Computed values

Hg3PbS4 (No. 160)
functional: MACE-MPA-0 (machine-learned potential)
V/N: 29.2 Å^3/atom

KLiO6Ta2 (No. 155)
functional: r2SCAN
V/N: 12.0 Å^3/atom